Computed values

Calculations on an O atom (bonded to 1 Ga and 3 Zn; to 1 Ga and 2 Zn without the defect; 3.69 Å from the defect) at an O vacancy holding one H (charge +1; as H on metal; the missing O was bonded to 1 In and 3 Zn; nearest metals Zn at 2.0 Å, In at 2.1 Å, Zn at 2.4 Å, Zn at 2.5 Å and Zn at 3.4 Å) in amorphous In-Ga-Zn oxide (In:Ga:Zn = 3:1:2) with r²SCAN (remark: such values missed their lab check; a learned potential made the glass) yield a quadrupole coupling C_Q of ¹⁷O of 5.09 MHz and a field-gradient asymmetry η of 0.26.